Computed values

With r2SCAN+rVV10, we obtain for the reaction Si-C + H2O → Si-OH + H-C of one molecule with one Si-C bond in Si$_{36}$N$_{22}$C$_{28}$H$_{54}$ model of a-SiCN:H at 39 at% H (at one 1.89 Å bond picked for a low product, with the attacked Si bonded to 1 H, 1 N and 2 C, and the leaving C to 1 H and 3 Si at angles of 90°, 110° and 146° to the bond, with the molecule beside it, before it reacts) (remark: the glass is a bond-switching model) a Si–C distance (attacked atom to leaving atom) of 1.89 angstrom, a Si–O distance (attacked atom to the molecule's O) of 5.53 angstrom, an O–H distance (O from the molecule, H the transferred atom) of 0.97 angstrom and a r(leaving C···transferred H) of 5.48 angstrom.